Formula; Space group; System; Functional; Remark; Result
HgZn2SeTe2; No. 156; iodine atom occupying a selenium lattice site (next to 4 Zn), sublattice concentration 1/6; HSE06; -; "computed largest gap near EF 0.304 eV; computed energy gap between occupied and unoccupied states 0.000 eV"
Mo3VTe8; No. 44; neutral molybdenum antisite on the tellurium site (site 3 of 4), vs. pure elements, 24 atoms/cell; rVV10; -; formation energy E_f 3.82 eV
Ti4AuInC2; No. 187; (11-20)-oriented surface, 7.7 Å thick; PET-OMat-S (machine-learned potential); -; γ_surf 2.03 J m-2
BaNb2O6; Pbam; -; PBEsol; doubtful; harmonic average of the effective mass of holes over crystal directions 1.824 m0
NaBrF2; No. 194; tellurium atom occupying a bromine lattice site, sublattice concentration 1/8; HLE17; doubtful: the cell's symmetry or starting geometry may have kept it from a lower structure; total magnetic moment per cell 1.03 μ_B
Ni3C; No. 182; (11-20)-oriented surface, 6.8 Å thick; HSE06; doubtful: it includes the strain energy of another functional's geometry; γ_surf 2.30 J m-2
Mn3P; No. 82; (110)-oriented surface, 12.4 Å thick; PBEsol; doubtful; workfunction 4.52 eV
Co5Se8; No. 216; (001)-oriented surface, 9.7 Å thick; r2SCAN; -; density of states within about 0.2 eV of the Fermi energy 0.527 states/eV per atom
InBi; No. 186; -; PBEsol; -; computed bandgap energy 0.00 eV
Sc2SbSe; No. 62; tin atom occupying an antimony lattice site, sublattice concentration 1/8; r2SCAN+SOC; doubtful: it includes the strain energy of another functional's geometry; substitutional energy 0.84 eV
HgIn4P4S; No. 160; -; DD-RSH-CAM; -; "computed largest gap near EF 1.134 eV; computed energy gap between occupied and unoccupied states 1.134 eV"
Li3Ag3Au5; No. 8; -; PET-OMAD-S (machine-learned potential); -; bulk modulus B 100 GPa